Computed values

HSEsol run on Hf2CoCu3Al2 in P3m1, neutral Co vacancy, 32-atom cell finished: DOS near E_F (about ±0.4 eV) = 0.371 states/eV per atom
r2SCAN run on Ta4InC3 in P63/mmc, Pb substituting for In, 16.7% Pb finished: DOS near E_F (about ±0.4 eV) = 0.291 states/eV per atom
PBEsol run on PdAgTl2Cl6 in No. 225 finished: DOS near E_F (about ±0.4 eV) = 0.234 states/eV per atom
PBEsol run on ScHfPt4Si2 in Amm2 finished: DOS near E_F (about ±0.4 eV) = 0.335 states/eV per atom, Voigt–Reuss–Hill shear modulus = 88.11 GPa, E_VRH = 231.8 GPa, Poisson's ratio (Voigt–Reuss–Hill average) = 0.316
rev-vdW-DF2 run on BaIn6AlGa in P4mm finished: DOS near E_F (about ±0.4 eV) = 0.485 states/eV per atom
r2SCAN run on Sr4GaBi in No. 15 finished: DOS near E_F (about ±0.4 eV) = 0.615 states/eV per atom
PBEsol run on YNi5B2 in No. 71 finished: DOS near E_F (about ±0.4 eV) = 0.531 states/eV per atom
r2SCAN+SOC run on ordered Sn0.25Ge0.75 in No. 160 finished: DOS near E_F (about ±0.4 eV) = 0.053 states/eV per atom
HSE12s run on CsCl-type RhIn, Ni_Rh center, 25% Ni substitution finished: DOS near E_F (about ±0.4 eV) = 0.451 states/eV per atom
HSE06 run on Zr4PN2 in No. 63 finished: DOS near E_F (about ±0.4 eV) = 0.366 states/eV per atom
HSE06 run on TiRuNiAl in No. 47, Ir_Ru center, 1 out of 8 finished: DOS near E_F (about ±0.4 eV) = 0.517 states/eV per atom
PBEsol run on ZrTi2NiSi4 in No. 6, Hf_Zr center, 1 out of 4 finished: DOS near E_F (about ±0.4 eV) = 0.585 states/eV per atom
OFR2 run on Cr3Ge in No. 223 finished: DOS near E_F (about ±0.4 eV) = 0.760 states/eV per atom
vdW-DF-C09 run on 2Ha-tantalum(IV) selenide, Hf_Ta center, 1 out of 8 (remark: doubtful: the cells may differ in a second way, such as a distortion that only some of them made, so their differences needn't come from the stated change) finished: DOS near E_F (about ±0.4 eV) = 0.614 states/eV per atom
HISS run on HfTa3V4C8 in Pm, Mo substituting for V (site 2 of 4), 1 in 8 finished: DOS near E_F (about ±0.4 eV) = 0.291 states/eV per atom
r2SCAN run on La2AgCu3 in Fmmm, Au substituting for Ag, 1 in 6 finished: DOS near E_F (about ±0.4 eV) = 0.643 states/eV per atom
HSE06 run on La2Pt3AgGe4 in No. 21 finished: DOS near E_F (about ±0.4 eV) = 0.353 states/eV per atom
r2SCAN run on TiTaNbMo5 in No. 71 finished: DOS near E_F (about ±0.4 eV) = 0.787 states/eV per atom, ΔE_mix vs. I4/mmm TiTa2Mo5 and I4/mmm TiNb2Mo5 = 0.163 meV per atom
rMS-RPBEl run on Ti2AgAl3 in R-3m finished: DOS near E_F (about ±0.4 eV) = 0.572 states/eV per atom, degree of spin polarisation around E_F = -32.21 %, largest on-site spin moment = 0.713 μ_B
r2SCAN run on Nb3WSe8, neutral W_Nb center (site 3 of 3) in a sheet, 36-atom supercell finished: DOS near E_F (about ±0.4 eV) = 0.479 states/eV per atom
HSE06 run on Sc6O5 in No. 12 finished: DOS near E_F (about ±0.4 eV) = 0.380 states/eV per atom
PBEsol run on Co4PtNi in Pmm2 finished: DOS near E_F (about ±0.4 eV) = 1.112 states/eV per atom, degree of spin polarisation around E_F = -56.19 %, largest on-site spin moment = 1.769 μ_B
PBEsol run on Ti4Ru2Fe4Ir2Zn3Ga in No. 42 finished: DOS near E_F (about ±0.4 eV) = 0.911 states/eV per atom, degree of spin polarisation around E_F = -57.58 %, largest on-site spin moment = 1.406 μ_B, ΔE_mix vs. P-4m2 Ti2RuFe2IrGa2 and P-4m2 Ti2RuFe2IrZn2 = 4.653 meV per atom
PBEsol run on Pd6CuAs in C2/m finished: DOS near E_F (about ±0.4 eV) = 0.736 states/eV per atom